Computed values

transition-state theory on r2SCAN+rVV10 gives the reaction O-H* + RuCpEt(CO)2 → O-RuEt(CO)2* + CpH (RuCpEt(CO)2 = dicarbonyl(cyclopentadienyl)(ethyl)ruthenium) at a full inhibitor layer of (dimethylamino)trimethylsilane (bound by SiMe3(NMe2) + H* → SiC3H9* + C2H7N; 2.8 per nm²) on amorphous SiO₂ surface with an OH density of 4.1 nm⁻² (lateral cell area 1.45 nm², under 10 Pa of gas) (remark: not checked against measurements; a higher saddle may lie on the way; an unconfirmed saddle; one patch of a glass that a learned potential made; the separated products may be too high; the slab has a lower form; with estimated vibrations) a log10 of the net rate per site in s⁻¹, ignoring competing reactions (150 °C) of -32.6, a log10 of the net rate per site in s⁻¹, ignoring competing reactions (250 °C) of -26.8 and a log10 of the net rate per site in s⁻¹, ignoring competing reactions (350 °C) of -22.8.

transition-state theory on optB88-vdW//r2SCAN+rVV10 predicts that the reaction Hf(NMe2)4 → C8H23HfN4* + H* (by C-H scission; Hf(NMe2)4 = tetrakis(dimethylamido)hafnium) at a full inhibitor layer of N,N-dimethylaniline (bound by PhNMe2 → C8H10N* + ½ H2; 2.0 per nm²) on clean W(110) (lateral cell area 1.48 nm², under 10 Pa of gas) (remark: not checked against measurements; assumes that the H is carried off; with estimated vibrations) has a log10 of the net rate per site in s⁻¹, ignoring competing reactions (150 °C) of -10.7, a log10 of the net rate per site in s⁻¹, ignoring competing reactions (250 °C) of -10.0 and a log10 of the net rate per site in s⁻¹, ignoring competing reactions (350 °C) of -9.4.

transition-state theory on HSE06-D3(BJ)//r2SCAN+rVV10 predicts that the reaction [C6H4N3]* + Ru(tmm)(CO)3 → [C6H4N3]Ru(tmm)(CO)2* + CO (Ru(tmm)(CO)3 = tricarbonyl(trimethylenemethane)ruthenium) at a full inhibitor layer of benzotriazole (bound by benzotriazole + NH2* → C6H4N3* + NH3; 3.4 per nm²), less one molecule per cell, on amorphous Si3N4 with 4.3 NH2 and 4.3 NH per nm² (1.16 nm² cell, gas at 10 Pa) (remark: not checked against measurements; from a constrained structure, not a true saddle; its edge-sharing tetrahedra may be unusually reactive; one patch of a glass that a learned potential made; the slab has a lower form; with estimated vibrations) has a log10 of the net rate per site in s⁻¹, ignoring competing reactions (150 °C) of -16.5, a log10 of the net rate per site in s⁻¹, ignoring competing reactions (250 °C) of -13.4 and a log10 of the net rate per site in s⁻¹, ignoring competing reactions (350 °C) of -11.3.

transition-state theory on rev-vdW-DF2//r2SCAN+rVV10 gives the reaction [C6H5S]* + Hf(NMe2)4 → NMe2* + [C6H5S]Hf(NMe2)3 (Hf(NMe2)4 = tetrakis(dimethylamido)hafnium) at a full inhibitor layer of benzenethiol (bound by PhSH → C6H5S* + ½ H2; 5.4 per nm²), less one molecule per cell, on bare Cu(111) (1.48 nm² cell, gas at 10 Pa) (remark: not checked against measurements; a higher saddle may lie on the way; an inhibitor lifts off the surface, over an unknown barrier; from a constrained structure, not a true saddle; with estimated vibrations) a log10 of the net rate per site in s⁻¹, ignoring competing reactions (150 °C) of -26.5, a log10 of the net rate per site in s⁻¹, ignoring competing reactions (250 °C) of -22.5 and a log10 of the net rate per site in s⁻¹, ignoring competing reactions (350 °C) of -19.7.

transition-state theory on optB88-vdW//r2SCAN+rVV10 gives the reaction Hf(NO3)4 → HfN4O11* + O* (in which further bonds part too) on bare Ru(0001) (1.01 nm² cell, gas at 10 Pa) (remark: r2SCAN+rVV10 missed its lab check on sticking probabilities; an upper limit; no saddle was found; other bonds change too) a log10 of the net rate per site in s⁻¹, ignoring competing reactions (150 °C) of 4.1, a log10 of the net rate per site in s⁻¹, ignoring competing reactions (250 °C) of 4.0, a log10 of the net rate per site in s⁻¹, ignoring competing reactions (350 °C) of 4.0 and a log10 of the net rate per site in s⁻¹, ignoring competing reactions (450 °C) of 4.0.

transition-state theory on ωB97M-V//r2SCAN+rVV10 gives the reaction SiH2Cl2 → SiH2Cl* + Cl* on amorphous Al₂O₃ surface with an OH density of 7.2 nm⁻² (lateral cell area 1.11 nm², under 10 Pa of gas) (remark: r2SCAN+rVV10 missed its lab check on sticking probabilities; a product has no bond to the surface, and might desorb; includes a surface proton's move; one patch of a glass that a learned potential made; other bonds change too; the product can fall back, so it assumes a further step that takes 1 s; the slab has a lower form; with estimated vibrations) a log10 of the net rate per site in s⁻¹, ignoring competing reactions (150 °C) of -2.2, a log10 of the net rate per site in s⁻¹, ignoring competing reactions (250 °C) of -4.4, a log10 of the net rate per site in s⁻¹, ignoring competing reactions (350 °C) of -5.9 and a log10 of the net rate per site in s⁻¹, ignoring competing reactions (450 °C) of -7.0.

transition-state theory on rev-vdW-DF2//r2SCAN+rVV10 predicts that the reaction Hf(NMe2)4 → HfC8H24N4(H)* (in which the surface's O-H bond parts, with what it took from the surface in brackets; Hf(NMe2)4 = tetrakis(dimethylamido)hafnium) at a full inhibitor layer of butanethiol (bound by BuSH + OH* → C4H9S* + H2O; 3.3 per nm²), less one molecule per cell, on amorphous HfO2 with 6.7 OH per nm² (1.19 nm² cell, gas at 10 Pa) (remark: not checked against measurements; from a constrained structure, not a true saddle; one patch of a glass that a learned potential made; the product can fall back, so it assumes a further step that takes 1 s; with estimated vibrations) has a log10 of the net rate per site in s⁻¹, ignoring competing reactions (150 °C) of -2.4, a log10 of the net rate per site in s⁻¹, ignoring competing reactions (250 °C) of -5.9 and a log10 of the net rate per site in s⁻¹, ignoring competing reactions (350 °C) of -8.3.

transition-state theory on optB88-vdW//r2SCAN+rVV10 gives the reaction Mo(PhEt)2 → C16H19Mo* + H* (by C-H scission; Mo(PhEt)2 = bis(ethylbenzene)molybdenum) at a full inhibitor layer of (dimethylamino)trimethylsilane (bound by SiMe3(NMe2) → SiC5H14N* + ½ H2; 2.0 per nm²) on clean Mo(110) (lateral cell area 1.54 nm², under 10 Pa of gas) (remark: not checked against measurements; a structure isn't fully relaxed; an unconfirmed saddle; assumes that the H is carried off; with estimated vibrations) a log10 of the net rate per site in s⁻¹, ignoring competing reactions (150 °C) of -5.7, a log10 of the net rate per site in s⁻¹, ignoring competing reactions (250 °C) of -5.0 and a log10 of the net rate per site in s⁻¹, ignoring competing reactions (350 °C) of -4.5.

transition-state theory on optB88-vdW//r2SCAN+rVV10 gives the reaction Mo(MeCp)(CO)2(NO) → Mo(MeCp)(CO)2(NO)* (between the inhibitors; Mo(MeCp)(CO)2(NO) = dicarbonyl(methylcyclopentadienyl)(nitrosyl)molybdenum) at a full inhibitor layer of acetylacetone (enol) (bound by Hacac → C5H7O2* + ½ H2; 3.4 per nm²), less one molecule per cell, on bare TiN(100) (1.78 nm² cell, gas at 10 Pa) (remark: not checked against measurements; from a constrained structure, not a true saddle; the top may be a constrained point on the way into the layer; with estimated vibrations) a log10 of the net rate per site in s⁻¹, ignoring competing reactions (150 °C) of -3.4, a log10 of the net rate per site in s⁻¹, ignoring competing reactions (250 °C) of -3.4 and a log10 of the net rate per site in s⁻¹, ignoring competing reactions (350 °C) of -4.2.

transition-state theory on r2SCAN+rVV10 predicts that the reaction Hf(NO3)4 → Hf(NO3)3* + NO3* on hydroxylated m-ZrO₂(1̄11) surface (4.5 bridging OH/nm²) (lateral cell area 1.33 nm², under 10 Pa of gas) (remark: this method missed its lab check on sticking probabilities; a higher saddle may lie on the way; includes a rearrangement of the surface; the adsorbed molecule has a nearly broken bond; the product can fall back, so it assumes a further step that takes 1 s) has a log10 of the net rate per site in s⁻¹, ignoring competing reactions (150 °C) of -2.6, a log10 of the net rate per site in s⁻¹, ignoring competing reactions (250 °C) of -2.0, a log10 of the net rate per site in s⁻¹, ignoring competing reactions (350 °C) of -1.6 and a log10 of the net rate per site in s⁻¹, ignoring competing reactions (450 °C) of -1.3.

transition-state theory on r2SCAN+rVV10 predicts that the reaction MoCl5 → MoCl4* + Cl* at a full inhibitor layer of butanal (bound by butanal → C4H7O* + H*; 3.8 per nm²), less one molecule per cell, on bare C54-TiSi2(001) (1.57 nm² cell, gas at 10 Pa) (remark: not checked against measurements; an unconfirmed saddle; other bonds change too; the inhibitors move aside, over an unknown barrier; the slab has a lower form; with estimated vibrations) has a log10 of the net rate per site in s⁻¹, ignoring competing reactions (250 °C) of 4.1, a log10 of the net rate per site in s⁻¹, ignoring competing reactions (400 °C) of 4.1 and a log10 of the net rate per site in s⁻¹, ignoring competing reactions (550 °C) of 4.0.